DFT results

At the rev-vdW-DF2//r²SCAN+rVV10 level, the reaction MgBr* + F* + HBr(g) → MgBr2* + HF(g) at a top Mg atom (originally bonded to 5 F) on MgF2(110) (cell area 1.58 nm²) (remark: not checked against measurements; a state may be metastable) shows a reaction energy of the ligand's uptake of 0.42 eV. At the r²SCAN ΔSCF on r²SCAN+rVV10 geometries level, a C atom (bonded to H, O and 2 C; one of 4 alike) of gaseous tetraisopropoxohafnium (Hf(OiPr)4) (single molecule in vacuum) (remark: its lab check passed, but lacked some of these elements) shows a C 1s XPS binding energy on the vacuum scale with single-line experimental calibration of 291.78 eV, a C 1s chemical shift referenced to the carbon atom bonded to 4 H in the free CH4 molecule of 0.94 eV, a C 1s XPS shift due to initial-state effects, relative to C with 4 bonded H neighbors in CH4 vapor of 1.95 eV and a C 1s core-level shift minus its initial-state part, relative to C bonded to 4 H in gas-phase CH4 of -1.01 eV. According to ωB97M-V//PBE0-D3(BJ), the gas-phase reaction Ga(SiH3)Cl2 → Ga(SiH3)Cl + Cl (remark: not checked against measurements) has a bond dissociation enthalpy at 298 K of 416.0 kJ mol⁻¹, a reaction Gibbs free energy at 298 K and 1 bar of 377 kJ mol⁻¹, a reaction Gibbs free energy at 500 K and 1 bar of 350 kJ mol⁻¹ and a reaction Gibbs free energy at 700 K and 1 bar of 323 kJ mol⁻¹. According to RPBE//rev-vdW-DF2, the reaction CHCHCHCHCC* → CCHCHCHCC* + H* on Mo(111) (remark: not checked against measurements) has a reaction energy for separately adsorbed reactants and products of -0.52 eV. At the r²SCAN+rVV10 level, Hf0.5Zr0.5O2, polar orthorhombic Pca21 structure, O sublattice 1.56% vacant with no charge compensation (biaxially strained (-2%) (001) film, single Hf16Zr16O63 SQS, coherent polarization reversal, O-crossing path through Pbcm (cation planes traversed)) shows a mean displacement of the anion sublattice relative to the cation sublattice of 0.683 angstrom and an effective charge of an anion over its travel of -1.97 e. At the r2SCAN meta-GGA level, the Y interstitial in elemental silicon (minimum-energy configuration at every charge state) shows a relaxation volume at charge +3, Fermi level at the top of the valence band of 28.5 Å³, a defect relaxation volume in charge state +3 at EF = E_CBM of 20.0 Å³, a gradient of formation energy against tensile biaxial strain, (001) plane, charge +3, p-type limit (EF at VBM) of -218 meV/% and a formation energy change per unit tensile strain under [110] uniaxial stress, q = +3, EF at the valence band maximum of -102 meV/%. At the detailed balance with unit sticking on rev-vdW-DF2 level, ZnCl2_ads on cobalt (0001) (remark: this method missed its lab check on binding energies; some starts fell apart, so it may be short-lived) shows a log10 k_des(200 °C) in s⁻¹ of -0.8, a log10 k_des(300 °C) in s⁻¹ of 1.9 and a log10 k_des(400 °C) in s⁻¹ of 3.8. According to HSE06 on r²SCAN geometries, an O atom (bonded to 3 Ga; to 4 Ga without the defect; 2.21 Å from the defect) at an O vacancy (charge +2; the missing O was bonded to 3 Ga and 1 Zn; nearest metals Ga at 2.1 Å, Zn at 2.3 Å, Ga at 2.4 Å, Ga at 2.4 Å and Ga at 3.1 Å) in low-density amorphous structure of InGaZnO4 at 5.53 grams per cubic centimetre (remark: such values missed their lab check; a learned potential made the glass) has a ¹⁷O C_Q of 5.24 MHz. According to rev-vdW-DF2, the reaction Rh(chd)* + O* → Rh* + cyclo[CH(O)CHCH2CH2CHCH]* on Rh(211) (chd: 1,3-cyclohexadiene) (remark: the barrier may be too low, as DFT didn't follow the whole path) has a r(Rh···C) of the scissile bond in the transition structure of 3.32 angstrom, a dTS(C-O), forming bond of 2.09 angstrom, an abs(ν_imag) at the TS, rigid slab of 339 cm^-1, a net atomic Bader charges summed over the adsorbate in the transition state of -0.46 e and a ZPE(TS) − ZPE(reactant state) of -0.02 eV. According to ωB97M-V//r²SCAN+rVV10, the reaction PH3(g) → PH2* + H* (dissociative adsorption) at two neighbouring atoms of a step's edge (bare C and bare C) on 4H-polytype SiC, (0001) surface with bilayer steps, remaining dangling bonds terminated by H (surface supercell of 2.62 nm²) (remark: r2SCAN+rVV10 missed its lab check on barriers; a spin crossing wasn't calculated) has an Ea from the adsorbed state of 0.23 eV, an apparent activation energy (TS relative to the separated reactants) of -1.56 eV and a reverse activation energy of 2.37 eV. At the RPBE//rev-vdW-DF2 level, the reaction CHCC* → CH* + C2* on Mo/Si-terminated tetragonal MoSi2(110) (remark: the saddle has no imaginary mode on a rigid slab; a much lower path may exist) shows an activation energy from the adsorbed reactant of 1.38 eV. According to HSE06//r²SCAN+rVV10, HF-modified α-MoO3(010) (7.0 molecules/nm² adsorbed on the bare surface) (cell area 1.29 nm²) (remark: a rebuilt layer, which a real surface needn't reach; the slab may be too thin) has a vacuum level shift relative to the unmodified surface, referenced to the electrostatic potential deep in the slab of -0.50 eV.